When monoclinic Tl₂H₂Se (C2/m) is calculated with r2SCAN+rVV10 shifted to the HSE06 gap, the calculated onset above band gap is 0.70 eV, the onset of direct absorption at 10 per μm is 3.01 eV, the direct absorption at 589 nm is 3.4 per μm and the efficiency of an ideal solar cell 0.5 μm thick by direct absorption is 13.3 %. When monoclinic TcLaO₄Cl (C2/m) is calculated with r2SCAN shifted to the HSE06 gap, the calculated onset above band gap is 0.14 eV, the onset of direct absorption at 10 per μm is 3.79 eV, the direct absorption at 589 nm is 1.1 per μm and the efficiency of an ideal solar cell 0.5 μm thick by direct absorption is 10.9 %.